Computed values

compound; system; functional; remark; result
one additional H atom incorporated in an amorphous Mo₂C matrix; one structural model, bottleneck (highest saddle) of the easiest percolating pathway, distances to Mo: 1.75, 1.80, 1.81 Å, zero-point energy neglected; RPBE on rescaled r2SCAN geometries; "not checked against measurements; for H in metallic glasses such barriers are mostly above the measured ones; a learned potential made the glass"; "activation energy of permeation (per atom, from H2 gas) 0.82 eV; activation energy of diffusion 0.79 eV"
bare Ru(0001) slab; Mo atom (bonded to 5 Cl, and to 3 Ru of the surface) of intact adsorbed MoCl5, adsorbate coverage of 0.99 per nm²; r2SCAN+rVV10; -; "shortest bond length Mo-Cl 2.34 Å; longest bond length Mo-Cl 2.59 Å; shortest bond length Mo-Ru (to the surface) 2.47 Å; longest bond length Mo-Ru (to the surface) 2.91 Å; height above the adsorbate-free surface's top heavy atom 2.2 Å"
gas-phase reaction BMe2(NHiPr) → BMe2 + NHiPr; -; r2SCAN-D4//PBE0-D3(BJ); not checked against measurements; bond dissociation enthalpy at 298 K 512.3 kJ/mol
gaseous AsMe2(iPr); name: isopropyldimethylarsine; ωB97X-D3(BJ); -; "shortest As-C distance (center to ligand) 1.958 Å; longest As-C distance (center to ligand) 1.972 Å; smallest C-As-C angle 96 degrees; largest C-As-C angle 98 degrees"
Al,Y-codoped t-HfO₂ (P42/nmc) with 6.25% Al and 6.25% Y on the cation sublattice and 3.12% of O sites vacant for charge compensation; cell and ions relaxed to zero stress, single Hf₂₈Al₂Y₂O₆₂ SQS cell; r2SCAN+rVV10; the tetragonal cell is distorted, and is tetragonal only on average; "density 9.752 g/cm³; effective polar phonon frequency 263 cm-1"
amorphous SiO2 with 4.1 OH per nm²; "tetrakis(dimethylamido)hafnium adsorbed on a full inhibitor layer of 1,2,4-triazole (bound by triazole + OH* → C2H2N3* + H2O; 3.4 per nm²), less one molecule per cell,, 1.45 nm² cell, gas at 10 Pa"; transition-state theory on optB88-vdW//r2SCAN+rVV10; "not checked against measurements; one patch of a glass that a learned potential made; the slab has a lower form; with estimated vibrations"; log10 of the equilibrium fractional coverage by the intact molecule, ignoring reactions (250 °C) -6.5
amorphous-phase InGaZnO₄; "O atom (bonded to 2 In and 2 Zn; 3.02 Å from the defect) at interstitial H (charge -1; as H on metal; nearest metals Zn at 1.6 Å, Ga at 1.8 Å, Ga at 2.7 Å, In at 3.1 Å and Ga at 3.3 Å)"; DFT-r2SCAN; "such values missed their lab check; a learned potential made the glass; usually not the lowest form at this charge; the sign means little, as η is near 1"; "quadrupole coupling C_Q of ¹⁷O -1.22 MHz; field-gradient asymmetry η 0.91"
[WO₂Cl(OH)(H₂O)₂](aq) + H⁺(aq) + Cl⁻(aq) = [WO₂Cl₂(H₂O)₂](aq) + H₂O; -; PBE0-D3(BJ)/SMD//B3LYP-D4 with no outer waters and a literature proton hydration energy; not checked against measurements, and ωB97M-V/SMD's mean absolute error on binding constants is 8.1 log units; log10 of the equilibrium constant at 25 °C 4.1